First-principles data

1. Cs2InBrF4 [P4/mmm]: r2SCAN+rVV10 formation enthalpy -2.74 eV atom⁻¹
2. CsAg2AuS2 [C2/m]: r2SCAN+rVV10 formation enthalpy -0.51 eV atom⁻¹
3. Cs2KZnH5 [I4/mcm]: r2SCAN+rVV10 formation enthalpy -0.31 eV atom⁻¹
4. ScHfI6 [R-3]: r2SCAN+rVV10 formation enthalpy -1.19 eV atom⁻¹
5. NiS [R3m]: r2SCAN meta-GGA formation enthalpy -0.34 eV atom⁻¹; vs measured: formation enthalpy = -82 kJ/mol (millerite, 298.15 K)
6. ScZr3Ni2 [Pmc2_1]: r2SCAN meta-GGA formation enthalpy -0.32 eV atom⁻¹
7. BiSnSe [P-3m1]: r2SCAN+rVV10 formation enthalpy -0.25 eV atom⁻¹
8. Lu2GeTe4 [Fd-3m]: r2SCAN+rVV10 formation enthalpy -1.03 eV atom⁻¹
9. LiCaSnN [I4mm]: r2SCAN meta-GGA formation enthalpy -0.68 eV atom⁻¹
10. Na2SnO2 [C2/c]: r2SCAN+rVV10 formation enthalpy -1.62 eV atom⁻¹
11. La3Si4 [Immm]: DFT (PBEsol) formation enthalpy -0.78 eV atom⁻¹
12. SrLuCu2Sb2 [P-3m1]: r2SCAN meta-GGA formation enthalpy -0.73 eV atom⁻¹
13. NaCl-type RaSe: r2SCAN+rVV10 formation enthalpy -2.25 eV atom⁻¹
14. Zn2Mo3O8 [P6_3mc]: r2SCAN meta-GGA formation enthalpy -2.00 eV atom⁻¹
15. SrAlB4 [P6/mmm]: r2SCAN meta-GGA formation enthalpy -0.03 eV atom⁻¹
16. KGeF3 [R3m]: r2SCAN+rVV10 formation enthalpy -2.57 eV atom⁻¹
17. ordered Na1.5Li0.5WO4 [P1]: r2SCAN+rVV10 formation enthalpy -2.32 eV atom⁻¹
18. Cs2PbF4 [Aea2]: r2SCAN meta-GGA formation enthalpy -2.75 eV atom⁻¹
19. Li2AlBS4 [I-4]: r2SCAN meta-GGA formation enthalpy -1.17 eV atom⁻¹
20. FrPb2Ta3O10 [Amm2]: r2SCAN meta-GGA formation enthalpy -2.60 eV atom⁻¹
21. ThPI [P4/nmm]: r2SCAN+rVV10 formation enthalpy -1.37 eV atom⁻¹
22. CsLaO2 [P6_3/mmc]: HSE06 hybrid DFT formation enthalpy -2.61 eV atom⁻¹
23. RbH3ClF3 [R3]: r2SCAN meta-GGA formation enthalpy -1.79 eV atom⁻¹
24. K3S2 [Immm]: r2SCAN+rVV10 formation enthalpy -1.15 eV atom⁻¹
25. λ-Ta2O5: r2SCAN meta-GGA formation enthalpy -3.07 eV atom⁻¹; vs measured: Ta2O5 (β, orthorhombic): formation enthalpy = -2047.3 kJ/mol
26. Ti2In5 [P4/mbm]: r2SCAN+rVV10 formation enthalpy -0.26 eV atom⁻¹
27. Ca3Ni6RuB2 [R-3m]: r2SCAN meta-GGA formation enthalpy -0.26 eV atom⁻¹
28. GeSF2 [I-4m2]: r2SCAN+D4 formation enthalpy -1.68 eV atom⁻¹
29. K2Ti2O5·2H2O [C2/m]: r2SCAN+rVV10 formation enthalpy -2.22 eV atom⁻¹
30. PbI [P-3m1]: rev-vdW-DF2 formation enthalpy -0.11 eV atom⁻¹
31. ordered RbI1.5Br0.5 [Cmcm]: r2SCAN+rVV10 formation enthalpy -1.19 eV atom⁻¹
32. LiSnSe2 [I41/amd]: r2SCAN+rVV10 formation enthalpy -0.81 eV atom⁻¹